First-principles data

Compound  Symmetry  Case  experiment  Method  Remark  Result
free-standing 2H-MoTe2 ML with Zr at one Mo site and an H atom adsorbed beside it  -  -  -  r²SCAN+rVV10  the same atoms are lower as another defect; such values missed their lab check  (+/0) CTL above the VBM -0.17 eV; (+/0) CTL below the CBM 1.35 eV; CTL (+1/0) w.r.t. vacuum -5.25 eV; (0/−) CTL above the VBM 0.43 eV; (0/−) CTL below the CBM 0.74 eV; CTL (0/-1) w.r.t. vacuum -4.64 eV
cubic Zn7MgSe8  No. 216  Co_Zn, alloy with ordered site occupancy, 4b crystallographic site with 4 adjacent selenium atoms, 2.47 Å away on average  -  r²SCAN with HSE06 band edges  less sure for a partly filled d or f shell; the host's gap may be too narrow; this method missed its lab check  (0/−) CTL above the VBM 2.30 eV; (0/−) CTL below the CBM 0.20 eV
zinc-blende CdTe  F-43m  I on Te's site  CdTe (F-43m): defect level below the conduction band 14 meV (for I, donor, Te site, photoluminescence)  DD-RSH-CAM + a hydrogenic model with r²SCAN's band mass  spin-orbit coupling matters here, and is left out; this method missed its lab check  (+/0) CTL above the VBM 1.95 eV; (+/0) CTL below the CBM 0.01 eV
cubic Al3InP4  No. 215  Pt_Al, alloy with ordered site occupancies  -  HSE  spin-orbit coupling matters here, and is left out; less sure for a partly filled d or f shell; the host's gap may be too narrow  (+/0) CTL above the VBM 0.68 eV; (+/0) CTL below the CBM 1.73 eV; (0/−) CTL above the VBM 1.24 eV; (0/−) CTL below the CBM 1.16 eV; (−/2−) CTL above the VBM 1.96 eV; (−/2−) CTL below the CBM 0.45 eV
an extra Ag atom in amorphous Ta2O5  -  mean over cells' lowest sites  -  r²SCAN  not checked against measurements; a learned potential made the glass; charge or spin leaves the guest in some cells; a charge between them is left out, as it didn't stay on the guest  (+/−) CTL above the VBM 3.52 eV
HfZrO4  Pc  interstitial N, net spin 0 μB at charge -1 and 1 μB at charge -2  -  HSE  one charge is never the lowest (negative U)  (−/2−) CTL above the VBM 4.23 eV; (−/2−) CTL below the CBM 1.39 eV
CuAu-I ordered GaInAs2  No. 115  Pd_Ga, alloy with ordered site occupancies, energetically preferred defect structure taken separately for each charge  -  r²SCAN  the spin is unsure; not checked against measurements  (0/−) CTL above the VBM 0.27 eV; pressure coefficient of ε(0/-1) − E_V -1 meV/GPa; ∂(E_CBM − ε(0/-1))/∂P 97 meV/GPa
zinc-blende BP  -  Pt_i  -  HSE  a lower state may be missing; spin-orbit coupling matters here, and is left out; less sure for a partly filled d or f shell; a charge may not be stable; this method missed its lab check  (2+/+) CTL above the VBM 0.12 eV; (2+/+) CTL below the CBM 1.84 eV
zincite (ZnO)  -  Pt_Zn, lowest formation energy configuration for each q  -  HSE  the spin is unsure; not checked against measurements  (2+/+) CTL above the VBM 0.73 eV; pressure coefficient of ε(+2/+1) − E_V -25 meV/GPa; ∂(E_CBM − ε(+2/+1))/∂P 41 meV/GPa
4H-SiC  P63mc  Si on C's site next to interstitial N, in its lowest form at each charge  -  r²SCAN  the pair may not be bound; its two charges lie on unlike sites or axes; not checked against measurements  (+/−) CTL above the VBM 1.88 eV; pressure coefficient of ε(+1/-1) − E_V 24 meV/GPa; ∂(E_CBM − ε(+1/-1))/∂P -22 meV/GPa
orthorhombic HfO2  No. 29  nearest-neighbor N_O–Y_Hf pair, lowest formation energy configuration for each q  -  HSE  not checked against measurements  (2+/+) CTL above the VBM 1.79 eV; pressure coefficient of ε(+2/+1) − E_V -2 meV/GPa; ∂(E_CBM − ε(+2/+1))/∂P 11 meV/GPa
hafnon (HfSiO4)  -  nearest-neighbor Al_Si–V_O pair, lowest formation energy configuration for each q  -  r²SCAN  not checked against measurements  (+/0) CTL above the VBM 3.00 eV; pressure coefficient of ε(+1/0) − E_V -10 meV/GPa; ∂(E_CBM − ε(+1/0))/∂P 35 meV/GPa
rutile GeO2  -  Au_Ge, lowest formation energy configuration for each q  -  HSE  not checked against measurements  (0/−) CTL above the VBM 2.70 eV; pressure coefficient of ε(0/-1) − E_V 13 meV/GPa; ∂(E_CBM − ε(0/-1))/∂P 39 meV/GPa
InAl3As4  P-43m  Pd on In's site, an ordered alloy  -  G0W0@r²SCAN + r²SCAN relaxation energies  less sure for a partly filled d or f shell; a charge may not be stable; an unsure finite-size correction; not converged with the cell's size; not checked against measurements  (2−/3−) CTL above the VBM 2.28 eV
rhombohedral TiZrPb2O6  No. 160  Au_Zr  -  HSE  spin-orbit coupling matters here, and is left out; less sure for a partly filled d or f shell; the host's gap is unsure  (+/−) CTL above the VBM 1.11 eV; (+/−) CTL below the CBM 2.81 eV; (−/3−) CTL above the VBM 1.18 eV; (−/3−) CTL below the CBM 2.74 eV
hafnium adatom on free-standing single-layer 1T-SnS2  -  -  -  dielectric-dependent range-separated hybrid r²SCAN  a charge is only barely stable; such values missed their lab check  (−/2−) CTL above the VBM 2.91 eV; (−/2−) CTL below the CBM 0.67 eV; CTL (-1/-2) w.r.t. vacuum -5.11 eV